Calculated properties

* Li₂BeCl₄ in Pnma: DFT-r2SCAN net spin moment 0.0 μB/atom
* Te2Se in P21/c: DFT-r2SCAN net spin moment 0.0 μB/atom
* Tl₂AlHf(AsO₄)₃ in P2₁3: DFT-r2SCAN net spin moment 0.0 μB/atom
* K₂Pt₃HfS₆ in R-3m: optB86b-vdW net spin moment 0.0 μB/atom
* ordered Na₀.₅Li₀.₅BC in P6₃/mmc: DFT-r2SCAN net spin moment 0.0 μB/atom
* Th₁₁Fe₁₂C₁₈ in I-43m: DFT-r2SCAN net spin moment 0.0 μB/atom
* AlHO in Cmmm: DFT-r2SCAN net spin moment 0.0 μB/atom
* Nb₃Re₄Al₂ in I4/mmm: DFT-r2SCAN net spin moment 0.0 μB/atom